| compound | space group | method | result |
|---|---|---|---|
| SnCrCs$_{2}$Cl$_{6}$ | I4/mmm | r2SCAN+U+rVV10 | sizes of spin moments (with spin-orbit coupling, Cr) 3.46 μB |
| Sn$_{2}$PtSrGe | I4mm | DFT-r2SCAN | field gradient Vzz (Pt) -9.20 ×10²¹ V/m²; field gradient's asymmetry (Pt) 0.00 |